## Zr4CuAl (space group P4/mcc)
DFT (r2SCAN) results
zz component of the Zr electric-field-gradient tensor in its principal axis system: -6.25 ×10²¹ V/m²
quadrupole asymmetry parameter for zirconium: 0.32
Zr NQCC (absolute value): 26.6 MHz
highest pure quadrupole resonance frequency of zirconium: 7.83 MHz
zz component of the Cu electric-field-gradient tensor in its principal axis system: 1.56 ×10²¹ V/m²
quadrupole asymmetry parameter for copper: 0.00

## Ba2CrAmO6 (space group Fm-3m)
r2SCAN+U results
zz component of the Ba electric-field-gradient tensor in its principal axis system: 0.00 ×10²¹ V/m²
zz component of the Cr electric-field-gradient tensor in its principal axis system: 0.00 ×10²¹ V/m²
zz component of the Am electric-field-gradient tensor in its principal axis system: 0.00 ×10²¹ V/m²
zz component of the O electric-field-gradient tensor in its principal axis system: 5.87 ×10²¹ V/m²
quadrupole asymmetry parameter for oxygen: 0.00
O NQCC (absolute value): 3.64 MHz

## Mg2InTaN4 (space group I-42m)
DFT (r2SCAN) results
zz component of the Mg electric-field-gradient tensor in its principal axis system: -0.175 ×10²¹ V/m²
quadrupole asymmetry parameter for magnesium: 0.00
Mg NQCC (absolute value): 0.843 MHz
highest pure quadrupole resonance frequency of magnesium: 0.253 MHz
zz component of the In electric-field-gradient tensor in its principal axis system: 4.95 ×10²¹ V/m²
quadrupole asymmetry parameter for indium: 0.00

## Ti6Ru5Ga (space group Immm)
DFT (r2SCAN) results
zz component of the Ga electric-field-gradient tensor in its principal axis system: 1.03 ×10²¹ V/m²
quadrupole asymmetry parameter for gallium: 0.31
Ga NQCC (absolute value): 4.25 MHz
highest pure quadrupole resonance frequency of gallium: 2.16 MHz

## BaPd6Ag6 (space group Immm)
DFT (r2SCAN) results
zz component of the Ba electric-field-gradient tensor in its principal axis system: 1.41 ×10²¹ V/m²
quadrupole asymmetry parameter for barium: 0.65
Ba NQCC (absolute value): 8.05 MHz
highest pure quadrupole resonance frequency of barium: 4.30 MHz

## Hf3Zr3MnTe2 (space group P-62m)
DFT (r2SCAN) results
zz component of the Te electric-field-gradient tensor in its principal axis system: -6.57 ×10²¹ V/m²
quadrupole asymmetry parameter for tellurium: 0.00

## KTlBa2I6 (space group R3)
r2SCAN+rVV10 results
zz component of the K electric-field-gradient tensor in its principal axis system: 0.42 ×10²¹ V/m²
quadrupole asymmetry parameter for potassium: 0.00
K NQCC (absolute value): 0.609 MHz
highest pure quadrupole resonance frequency of potassium: 0.305 MHz
zz component of the Tl electric-field-gradient tensor in its principal axis system: 2.38 ×10²¹ V/m²
quadrupole asymmetry parameter for thallium: 0.00

## Li2SrPbCl6 (space group R3)
r2SCAN+rVV10 results
zz component of the Sr electric-field-gradient tensor in its principal axis system: 3.32 ×10²¹ V/m²
quadrupole asymmetry parameter for strontium: 0.00
Sr NQCC (absolute value): 24.5 MHz
highest pure quadrupole resonance frequency of strontium: 4.08 MHz
zz component of the Pb electric-field-gradient tensor in its principal axis system: 4.45 ×10²¹ V/m²
quadrupole asymmetry parameter for lead: 0.00